Computed values

r2SCAN ΔSCF on r2SCAN+rVV10 geometries predicts that a surface Zn atom (bonded to 3 O, and to F of the adsorbate; 1.2 Å below the adsorbate-free surface's top heavy atom) beside reacted NF3 (split into NO (with O from the slab, on O) and 3 × F (on Zn)) on hydroxylated wurtzite ZnO(0001), with 5.6 bridging OH per nm² (coverage 0.92 per nm²) (remark: its lab check passed, but had no case like this; the slab has an unscreened polarization field; the slab's own field lowers the top's lines by roughly 0.2 eV against the substrate's; other products may be lower) has a Zn 2p3/2 core-level shift with respect to the substrate line of 0.20 eV and a Zn 2p3/2 core-level shift excluding final-state screening, relative to the same line of the substrate of -0.29 eV.